At the PBEsol+DMFT level, YRuPO in P4/nmm (-0.5% equibiaxial strain in (001)) shows a highest long-lived on-site d-electron moment in the paramagnetic (PM) phase of 0.047 Bohr magnetons, a maximum equal-time d-shell moment of 1.441 Bohr magnetons and a quasiparticle mass renormalisation of 1.088. According to rev-vdW-DF2, tin(II) bromide in P-3m1 (constrained to the GeBr<sub>2</sub> lattice) has a c<sub>33</sub> of 52.81 GPa, a c<sub>44</sub> of 17.38 GPa and a Poisson's ratio (Voigt–Reuss–Hill average) of 0.356. According to DFT (PBEsol), Pb<sub>2</sub>MgSi<sub>2</sub>O<sub>7</sub> in P-42<sub>1</sub>m has a density ρ of 5.915 g/cm3, an average nearest-neighbour interatomic distance of 1.776 Å, a unit-cell parameter a of 8.053 Å, a unit cell dimension c of 5.254 Å and a mean distance between the lead site and the 8 closest atoms of 2.722 Å. At the hybrid DFT (HSE06) level, CsNaMgPb in Ama2 (+1.5% [001] uniaxial strain) shows a calculated energy band gap of 0.00 eV.